Calculated properties

Compound & Symmetry & Theory & Result & measured \\
\hline
NaY3Se4 & R-3m & r2SCAN meta-GGA & shear modulus 31 GPa; modulus of elasticity 79 GPa & - \\
BiOCl & R-3m & r²SCAN+rVV10 & density ρ 6.80 g/cm³; cohesive energy per atom 3.57 eV atom⁻¹ & BiOCl (bismoclite, P4/nmm): density = 7.7 g/cm³ (calculated from X-ray cell) \\
ThOBr & P4/nmm & r²SCAN+rVV10 & maximum local magnetic moment 0.24 Bohr magnetons; volume magnetization μ0M 0.14 T; unsigned degree of spin polarisation at EF 61 %; lowest energy among non-FM spin configurations, referenced to FM 6 meV per magnetic atom & - \\
HgZnSn2P4 & I-4 & r2SCAN meta-GGA & bulk modulus 70 GPa & - \\